PBE0-D3(BJ) on r2SCAN+rVV10 geometries run on Si32C16O48H32 model of organosilicate glass (SiCOH) in which one bridge in four is CH2, reaction Si-O + HBr → Si-Br + H-O of one molecule with one Si-O bond, lowest of all such bonds tested (remark: barely checked against measurements; the glass is a bond-switching model; probably about 0.2 eV too low, to judge by coupled cluster on molecules; the attacked bond doesn't fully break) finished: E_TS (vs. free gas + empty glass) = 0.79 eV
rev-vdW-DF2//r2SCAN+rVV10 run on amorphous AlOF, ligand transfer F* + AlCl(CH3)2 → CH3* + AlFCl(CH3), which hands CH3 to a top Al atom (originally bonded to 4 F and 2 O), simulation cell with a 1.39 nm² cross-section parallel to the surface (remark: r2SCAN+rVV10 missed its lab check on barriers; a higher saddle may lie on the way; a lower path may exist; one site of one small amorphous model; the barrier may be largely the molecule's release from another site; the starting site has a lower form) finished: E_TS relative to the separated reactants = 0.54 eV, reverse barrier from the adsorbed products = 2.04 eV, highest overall barrier between any state and a later state, with the desorption step counted = 2.20 eV
r2SCAN+rVV10 run on clean copper (111) surface, reaction Hf(NMe2)4 → Hf(NMe2)3* + NMe2* (Hf(NMe2)4 = tetrakis(dimethylamido)hafnium) at a full inhibitor layer of methanethiol (bound by MeSH → CH3S* + ½ H2; 6.1 per nm²), cell footprint 1.48 nm² (remark: not checked against measurements; a surface atom is drawn up, over an unknown barrier; an unconfirmed saddle) finished: apparent activation energy relative to the separated reactants = 1.66 eV, reaction barrier from the adsorbed state = 2.33 eV
r2SCAN+rVV10 run on OH-terminated amorphous SiO2 (4.1 OH nm⁻²), reaction O-[C4H12NSi]* + MoCl5 → O-MoCl4* + [C4H12NSi]Cl at a full inhibitor layer of bis(dimethylamino)dimethylsilane (bound by SiMe2(NMe2)2 + H* → SiC4H12N* + C2H7N; 2.1 per nm²), less one molecule per cell,, cell footprint 1.45 nm² (remark: not checked against measurements; one patch of a glass that a learned potential made; the reference layer relaxed to a lower form; the slab has a lower form) finished: apparent activation energy relative to the separated reactants = 1.42 eV, reaction barrier from the adsorbed state = 2.23 eV, ΔE_rxn (separated reactants → adsorbed products) = -0.30 eV, reaction energy between isolated reactants and isolated products = 0.13 eV
HSE06-D3(BJ)//r2SCAN+rVV10 run on 4H-SiC(000-1) with single-bilayer steps and hydrogen passivation everywhere but the reaction site, reaction N2(g) → N2* (addition to dangling bonds; one N atom bonds to each site) at two neighbouring atoms of a step's edge (bare Si and bare Si), cell cross-section 2.62 nm² parallel to the surface (remark: r2SCAN+rVV10 missed its lab check on barriers; a spin crossing wasn't calculated; a structure isn't fully relaxed; its electronic state is in doubt) finished: TS energy vs. separated reactants = 0.08 eV
rev-vdW-DF2//r2SCAN+rVV10 run on bare Ru(0001), reaction Hf(NMe2)4 → Hf(NMe2)3* + NMe2* (Hf(NMe2)4 = tetrakis(dimethylamido)hafnium) at a full inhibitor layer of butylphosphonic acid (bound by BuPO3H2 → PC4H10O3* + ½ H2; 5.7 per nm²), 1.57 nm² cell (remark: not checked against measurements; a structure isn't fully relaxed; a surface atom is drawn up, over an unknown barrier; from a constrained structure, not a true saddle; the reference layer relaxed to a lower form) finished: apparent activation energy relative to the separated reactants = 5.72 eV, reaction barrier from the adsorbed state = 6.28 eV, E_TS(inhibited) − E_TS(uninhibited), each at its best site = 8.28 eV
r2SCAN+rVV10 run on m-ZrO2(-111) hydroxylated with 4.5 bridging OH nm⁻², reaction O-H* + MoCp2H2 → O-MoH2(C5H5)* + CpH (MoCp2H2 = bis(cyclopentadienyl)dihydridomolybdenum), cell footprint 1.33 nm² (remark: this method missed its lab check on barriers) finished: apparent activation energy relative to the separated reactants = 0.55 eV
PBE0-D3(BJ) on r2SCAN+rVV10 geometries run on hydrogenated amorphous silicon carbonitride (a-SiCN:H, 39 at.% H, Si36N22C28H54 cell), reaction Si-C + H2 → Si-H + H-C of one molecule with one Si-C bond, reaction at Si having 1 Si–N and 3 Si–C bonds, cleaving a representative 1.89 Å bond to C that is 4-fold coordinated by Si at 89°, 104° and 132° to the cleaved bond (remark: barely checked against measurements; the glass is a bond-switching model; probably about 0.2 eV too low, to judge by coupled cluster on molecules) finished: E_TS (vs. free gas + empty glass) = 3.22 eV, ΔE‡ relative to the molecule's lowest minimum beside the bond = 3.18 eV
optB88-vdW//r2SCAN+rVV10 run on amorphous Al2O3 with 7.2 OH per nm², reaction butanal → butanal* (bound by its C and its O), 1.11 nm² cell (remark: r2SCAN+rVV10 missed its lab check on barriers; one patch of a glass that a learned potential made; the slab has a lower form) finished: apparent activation energy relative to the separated reactants = -0.65 eV
r2SCAN on r2SCAN+rVV10 geometries run on amorphous Si3N4, reaction Si-N + H2S → Si-SH + H-N of one molecule with one Si-N bond, at one 1.74 Å bond picked as typical, with the attacked Si bonded to 4 N, and the leaving N to 3 Si at angles of 109° and 130° to the bond (remark: barely checked against measurements; a learned potential made the glass; other bonds change too; probably about 0.2 eV too low, to judge by coupled cluster on molecules; the attacked bond doesn't fully break) finished: E_TS (vs. free gas + empty glass) = 5.00 eV
rev-vdW-DF2//r2SCAN+rVV10 run on Si(100)-2×1:H, with a single H on every dimer atom, reaction Si-H* + Mo(PhEt)2 → Si-Mo(PhEt)(PhEt·H)* (Mo(PhEt)2 = bis(ethylbenzene)molybdenum), cell footprint 1.18 nm² (remark: r2SCAN+rVV10 missed its lab check on barriers; a lower path may exist; a structure isn't fully relaxed; crowded by its periodic images; the saddle may be that of another motion) finished: apparent activation energy relative to the separated reactants = 0.69 eV
rev-vdW-DF2//r2SCAN+rVV10 run on bare Mo(110), etch step CH3F(g) → CH3 (on 3 Mo) + F (on 3 Mo) (CH3F breaking its C-F bond), 1.12 nm² cell (remark: not checked against measurements) finished: E_TS relative to the separated reactants = 0.43 eV, reverse activation energy = 3.00 eV
optB88-vdW//r2SCAN+rVV10 run on OH-terminated amorphous HfO2 (6.7 OH nm⁻²), reaction Ru(tmm)(CO)3 → Ru(tmm)(CO)2* + CO (Ru(tmm)(CO)3 = tricarbonyl(trimethylenemethane)ruthenium) at a full inhibitor layer of ethanol (bound by EtOH + OH* → C2H5O* + H2O; 5.9 per nm²), less one molecule per cell,, cell footprint 1.19 nm² (remark: not checked against measurements; one patch of a glass that a learned potential made) finished: apparent activation energy relative to the separated reactants = 1.48 eV, reaction barrier from the adsorbed state = 2.29 eV, E_TS(inhibited) − E_TS(uninhibited), each at its best site = 0.90 eV, ΔE_rxn (separated reactants → adsorbed products) = 1.35 eV, reaction energy between isolated reactants and isolated products = 1.80 eV
rev-vdW-DF2//r2SCAN+rVV10 run on clean tungsten (110) surface, reaction HfCp(NMe2)3 → C11H22HfN3* + H* (by C-H scission; HfCp(NMe2)3 = (cyclopentadienyl)tris(dimethylamido)hafnium) at a full inhibitor layer of butanal (bound by butanal → C4H7O* + ½ H2; 4.0 per nm²), less one molecule per cell,, cell footprint 1.48 nm² (remark: not checked against measurements) finished: apparent activation energy relative to the separated reactants = -0.24 eV, reaction barrier from the adsorbed state = 0.57 eV, E_TS(inhibited) − E_TS(uninhibited), each at its best site = 2.42 eV
optB88-vdW//r2SCAN+rVV10 run on OH-terminated amorphous Ta2O5 (4.7 OH nm⁻²), reaction O-H* + Ru(EtCp)2 → O-Ru(EtCp)* + EtCpH (Ru(EtCp)2 = bis(ethylcyclopentadienyl)ruthenium) at a full inhibitor layer of trimethoxy(propyl)silane (bound by Si(nPr)(OMe)3 + H* → SiC5H13O2* + CH4O; 1.6 per nm²), cell footprint 1.27 nm² (remark: not checked against measurements; an unconfirmed saddle; one patch of a glass that a learned potential made; the slab has a lower form) finished: apparent activation energy relative to the separated reactants = 0.45 eV, reaction barrier from the adsorbed state = 1.68 eV, E_TS(inhibited) − E_TS(uninhibited), each at its best site = 0.61 eV
rev-vdW-DF2 on r2SCAN+rVV10 geometries run on SiBCN glass (H atomic fraction 8%, model stoichiometry Si28B24N54C8H10), reaction B-C + H2 → B-H + H-C of one molecule with one B-C bond, at one 1.72 Å B–C bond selected for a low transition-state energy, attacked B coordinated by 1 N and 2 C, leaving C by 4 B at 87°, 109° and 119° to that bond (remark: barely checked against measurements; the glass is a bond-switching model; other bonds change too; this glass's gap and easiest reactions may be those of defects; probably about 0.2 eV too low, to judge by coupled cluster on molecules) finished: E_TS (vs. free gas + empty glass) = 0.54 eV, ΔE‡ relative to the molecule's lowest minimum beside the bond = 0.73 eV
rev-vdW-DF2//r2SCAN+rVV10 run on Co native oxide surface model: wurtzite CoO(0001), 5.7 OH/nm², all bridging, reaction O-H* + Ru(EtCp)2 → O-Ru(EtCp)* + EtCpH (Ru(EtCp)2 = bis(ethylcyclopentadienyl)ruthenium) at a full inhibitor layer of aniline (bound by aniline + OH* → C6H6N* + H2O; 3.6 per nm²), less one molecule per cell,, cell footprint 1.40 nm² (remark: not checked against measurements; the reference layer relaxed to a lower form; this method nearly closes the oxide's gap) finished: apparent activation energy relative to the separated reactants = 2.33 eV, reaction barrier from the adsorbed state = 3.33 eV, E_TS(inhibited) − E_TS(uninhibited), each at its best site = 1.29 eV, ΔE_rxn (separated reactants → adsorbed products) = 0.86 eV, reaction energy between isolated reactants and isolated products = 1.44 eV
r2SCAN+rVV10 run on amorphous Si2N2O, reaction Si-O + H2O → Si-OH + H-O of one molecule with one Si-O bond, lowest found in a search over such bonds (remark: barely checked against measurements; a learned potential made the glass; probably about 0.2 eV too low, to judge by coupled cluster on molecules; the attacked bond doesn't fully break) finished: E_TS (vs. free gas + empty glass) = -0.14 eV
rev-vdW-DF2//r2SCAN+rVV10 run on clean cobalt (0001) surface, reaction [C2H3O2]* + HfCl4 → Cl* + [C2H3O2]HfCl3* at a full inhibitor layer of acetic acid (bound by AcOH → C2H3O2* + ½ H2; 6.8 per nm²), less one molecule per cell,, cell footprint 1.47 nm² (remark: not checked against measurements; from a constrained structure, not a true saddle) finished: apparent activation energy relative to the separated reactants = -1.82 eV, reaction barrier from the adsorbed state = 0.36 eV
optB88-vdW//r2SCAN+rVV10 run on OH-terminated amorphous InGaZnO4 (6.9 OH nm⁻²), reaction Ru(tmm)(CO)3 → Ru(tmm)(CO)2* + CO (Ru(tmm)(CO)3 = tricarbonyl(trimethylenemethane)ruthenium) at a full inhibitor layer of (dimethylamino)trimethylsilane (bound by SiMe3(NMe2) + H* → SiC3H9* + C2H7N; 3.4 per nm²), less one molecule per cell,, cell footprint 1.16 nm² (remark: not checked against measurements; from a constrained structure, not a true saddle; one patch of a glass that a learned potential made; the slab has a lower form) finished: apparent activation energy relative to the separated reactants = 1.65 eV, reaction barrier from the adsorbed state = 2.41 eV, E_TS(inhibited) − E_TS(uninhibited), each at its best site = 1.09 eV
HSE06-D3(BJ)//r2SCAN+rVV10 run on OH-covered Cu2O(100) (5.6 bridging OH per nm²), a model for native Cu oxide, reaction Ru(tmm)(CO)3 → Ru(tmm)(CO)2* + CO (Ru(tmm)(CO)3 = tricarbonyl(trimethylenemethane)ruthenium) at a full inhibitor layer of aniline (bound by aniline + OH* → C6H6N* + H2O; 4.2 per nm²), cell footprint 1.43 nm² (remark: not checked against measurements; from a constrained structure, not a true saddle) finished: apparent activation energy relative to the separated reactants = 4.04 eV, reaction barrier from the adsorbed state = 4.57 eV, E_TS(inhibited) − E_TS(uninhibited), each at its best site = 3.01 eV
optB88-vdW//r2SCAN+rVV10 run on O-covered TiN(111) (1 ML O in the sites the next N layer would occupy), 1/3 of the O carrying H, reaction O-H* + Si(nPr)(OMe)3 → O-Si(nPr)(OMe)2* + MeOH (Si(nPr)(OMe)3 = trimethoxy(propyl)silane), cell footprint 0.93 nm² (remark: r2SCAN+rVV10 missed its lab check on barriers) finished: apparent activation energy relative to the separated reactants = -0.42 eV
r2SCAN on r2SCAN+rVV10 geometries run on amorphous SiO2 with one OH group to six Si (modelled as Si36O75H6), reaction Si-O + NH3 → Si-NH2 + H-O of one molecule with one Si-O bond, mean over 3 typical bonds (remark: barely checked against measurements; the glass is a bond-switching model; probably about 0.2 eV too low, to judge by coupled cluster on molecules) finished: E_TS (vs. free gas + empty glass) = 1.86 eV, ΔE‡ relative to the molecule's lowest minimum beside the bond = 1.94 eV
r2SCAN on r2SCAN+rVV10 geometries run on amorphous sp²-bonded BN, reaction B-N + HF → B-F + H-N of one molecule with one B-N bond, at one 1.46 Å bond picked for a low transition state, with the attacked B bonded to 3 N, and the leaving N to 3 B at angles of 95° and 139° to the bond (remark: barely checked against measurements; the glass is a bond-switching model; probably about 0.2 eV too low, to judge by coupled cluster on molecules; the highest of 2 saddles) finished: E_TS (vs. free gas + empty glass) = -0.45 eV